Computed values

crystal  case  method  remark  result
C_Si near the interface of SiO2 with the polar (0001) and (000-1) faces of 4H-SiC  4H-SiC(0001) Si face against SiO2, interface 1, 3.2 Å into the 4H-SiC, 4 C nearest neighbours  DFT-HSE06  one site in one model  net spin moment of the cell at charge 0 0.00 Bohr magnetons; shortest bond length of the C atom, to C, charge state 0 1.656 angstrom; net atomic charge on the C atom from IAO population analysis, charge state 0 0.10 e
an O vacancy with added 2 H near the interface of amorphous SiO2 on amorphous InGaZnO4 (model 2)  1.8 Å into the amorphous SiO2 from interface 2  DFT-HSE06  one site in one model  net spin moment of the cell at charge 0 0.00 Bohr magnetons